First-principles data

With r2SCAN + one-dimensional multiphonon theory with HSE06 coupling, we obtain for a Cr dopant on a Ga site (Cr(Ga)) in CuAu-I ordered In₀.₅Ga₀.₅As (overall spin moment 3 μB when the defect charge is 0, 4 μB when it is -1) (remark: one charge would lose its carrier to a band; from an extrapolated curve; other routes probably dominate; such values missed their lab check badly, and real capture can be far faster) a direct non-radiative multiphonon capture cross-section for holes at 300 K, defect initially in charge state -1 of 1.5e-16 cm². Calculations on interstitial Sr in amorphous Si₂N₂O (E_F at midgap) with PBEsol on r2SCAN geometries (remark: not checked against measurements; a learned potential made the glass; no lower charge was tried; the guest binds to a flaw of the glass in some cells) yield a most stable charge state of 0.00 e. With PBEsol on HSE06 geometries, we obtain for the La-La pair (La(Hf)–La(Hf)) in zircon-type HfO₄Si (charge -1, spin 1/2, about C2h symmetry, nucleus: O with 1 Si at 1.60 Å, 1 Hf at 2.09 Å and 1 La at 2.50 Å, 2.47 Å from the atom with the most spin, mean of 2 alike) an isotropic hyperfine interaction with the oxygen-17 nucleus of -3.82 MHz, an A_dip(¹⁷O) (A∥ = A_iso + 2A_dip) of -16.1 MHz and a spin density integrated over the atom's Voronoi cell of 0.100 electrons. Calculations on the reaction Si-O + HBr → Si-Br + H-O of one molecule with one Si-O bond in non-crystalline SiO₂ with 1 mol of OH per 6 mol of Si (simulation cell Si₃₆O₇₅H₆) (single reaction site picked for a low TS: breaking bond 1.64 Å, first shell of attacked Si 4 O, first shell of leaving O 2 Si, angle at leaving atom 125°) with r2SCAN+rVV10 (remark: barely checked against measurements; the glass is a bond-switching model; probably about 0.2 eV too low, to judge by coupled cluster on molecules; the highest of 2 saddles; a higher saddle may lie on the way) yield a TS energy (relative to the isolated molecule and bare glass) of 0.63 eV and a reaction barrier measured from the molecule's most stable state beside the bond of 1.13 eV.